Simulation summary

Within r2SCAN, ScMgSi [Pnma] is found to have a net moment of 0.1 μB/atom. Within PBE0, ZrSrF6 [Cmme] is found to have a net moment of 0.0 μB/atom. MoZrP4 [Cm] was studied in r2SCAN, where its net moment equals 0.0 μB/atom. WTl3O3F3 [Cm] was studied in r2SCAN+rVV10, where its net moment equals 0.0 μB/atom.